Computed values

r²SCAN+rVV10 predicts that HOF in P2_12_12_1 has a density ρ of 2.23 g/cm3, a formation energy with respect to competing phases of 665 meV/atom and a crystal binding energy relative to isolated atoms of 2.50 eV per atom.
DFT (r2SCAN) predicts that half-Heusler RuTiSb in F-43m has a formation energy from the elements of -0.54 eV per atom.
hybrid DFT (HSE06) predicts that GaFeTl2Se4 in P-4m2 has a calculated band-gap energy of 0.95 eV.
r²SCAN+rVV10 predicts that Mg2SbO3(OH)3 in Cm has a magnetic moment of 0.00 μB/atom.